r2SCAN gives V2RuGe (space group P21/m, #11) a color coordinate L* of 81, a CIELAB a* (+ red, − green) of 0.00, a CIE 1976 b* coordinate of 0.00 and a chroma in the CIE L*a*b* colour space of 0.00.

r2SCAN predicts that Y2Pt3CuGa4 (space group P-4m2, #115) has a color coordinate L* of 80, a CIELAB a* (+ red, − green) of 4, a CIE 1976 b* coordinate of 13 and a chroma in the CIE L*a*b* colour space of 13.

r2SCAN gives Y4AlGe3 (space group Pmm2) a color coordinate L* of 71, a CIELAB a* (+ red, − green) of -3, a CIE 1976 b* coordinate of -2 and a chroma in the CIE L*a*b* colour space of 3.

r2SCAN predicts that Ca2Zn5Al3 (space group P-4m2, #115) has a color coordinate L* of 80, a CIELAB a* (+ red, − green) of 2, a CIE 1976 b* coordinate of -4 and a chroma in the CIE L*a*b* colour space of 4.

r2SCAN predicts that SrNi2Sb2 (space group P4/nmm, #129) has a color coordinate L* of 68, a CIELAB a* (+ red, − green) of 5, a CIE 1976 b* coordinate of 8 and a chroma in the CIE L*a*b* colour space of 9.

r2SCAN predicts that MgPd4Cu (space group C2/m, #12) has a color coordinate L* of 81, a CIELAB a* (+ red, − green) of 1, a CIE 1976 b* coordinate of 4 and a chroma in the CIE L*a*b* colour space of 4.

r2SCAN predicts that Sr2PdGe (space group Amm2, #38) has a color coordinate L* of 73, a CIELAB a* (+ red, − green) of 5, a CIE 1976 b* coordinate of 4 and a chroma in the CIE L*a*b* colour space of 7.

r2SCAN predicts that Mg3PtAg2 (space group P4/mmm, #123) has a color coordinate L* of 88, a CIELAB a* (+ red, − green) of 3, a CIE 1976 b* coordinate of -1 and a chroma in the CIE L*a*b* colour space of 3.

r2SCAN gives TiNi3Al2 (space group P4/mmm, #123) a color coordinate L* of 70, a CIELAB a* (+ red, − green) of -4, a CIE 1976 b* coordinate of -3 and a chroma in the CIE L*a*b* colour space of 5.

r2SCAN gives LaNiRhSbAs (space group P4/nmm, #129) a color coordinate L* of 75, a CIELAB a* (+ red, − green) of 2, a CIE 1976 b* coordinate of 1 and a chroma in the CIE L*a*b* colour space of 2.

r2SCAN predicts that YPt2In7 (space group I4/mmm, #139) has a color coordinate L* of 83, a CIELAB a* (+ red, − green) of 1, a CIE 1976 b* coordinate of -4 and a chroma in the CIE L*a*b* colour space of 4.

r2SCAN gives YPtAgAu (space group F-43m, #216) a color coordinate L* of 79, a CIELAB a* (+ red, − green) of 14, a CIE 1976 b* coordinate of 11 and a chroma in the CIE L*a*b* colour space of 18.

r²SCAN+rVV10 gives hafnium tritelluride (space group Cmcm, #63) a color coordinate L* of 67, a CIELAB a* (+ red, − green) of 0.00, a CIE 1976 b* coordinate of 7 and a chroma in the CIE L*a*b* colour space of 7.

r2SCAN gives TaRhB2 (space group Pnma, #62) a color coordinate L* of 80, a CIELAB a* (+ red, − green) of 1, a CIE 1976 b* coordinate of 6 and a chroma in the CIE L*a*b* colour space of 6.

r2SCAN gives SrAlSi (space group P-6m2, #187) a color coordinate L* of 67, a CIELAB a* (+ red, − green) of -6, a CIE 1976 b* coordinate of -4 and a chroma in the CIE L*a*b* colour space of 7.

r2SCAN predicts that SrCu3As2 (space group C2/m, #12) has a color coordinate L* of 72, a CIELAB a* (+ red, − green) of -2, a CIE 1976 b* coordinate of 2 and a chroma in the CIE L*a*b* colour space of 3.